Within MS-PBEl, the (100) face of SrLaSi4 in I-4m2, no. 119 (d_slab = 4.4 Å) is found to have a density of states within about 0.2 eV of the Fermi level of 0.594 states/eV per atom.

Within rev-vdW-DF2, TiAg2 in P6/mmm, no. 191 is found to have a theoretical band gap of 0.00 eV.

Within DFT-LDA, a neutral missing Sn atom in Sc2ZnSnN4 in Pm, no. 6 (32 atoms/cell) (remark: doubtful: the moment doesn't fit the electron count, so bands are partly filled on this k-mesh) is found to have a net spin moment of the cell of 2.517 μB and a largest spin moment on one atom of 0.377 μB.

Within DFT (r2SCAN), a B-on-C substitution (site 1 of 2) in Ti5C3P2 in R-3m, no. 166 (1 of 12 replaced) is found to have a density of states within about 0.4 eV of the Fermi level of 0.397 states/eV per atom.

Within DFT-LDA, Ag3Sc2AlO6 in C2/m, no. 12 (remark: doubtful) is found to have a hole mass (harmonic mean over directions) of 2.165 m_e.

Within DFT (r2SCAN), the (110) face of CaV3O8 in C2/m, no. 12 (d_slab = 14.0 Å) is found to have a largest spin moment on one atom of 0.814 μB.

A (010) film of TaRu (about 10 Å thick, with Co for the outermost Ru) was studied in optB86b-vdW+SOC, where its net magnetic moment equals 0.19 μB/atom.

Ta8CdRh23 in P4/mmm, no. 123 was studied in hybrid DFT (HSE06), where its density of states within about 0.4 eV of the Fermi level equals 0.404 states/eV per atom.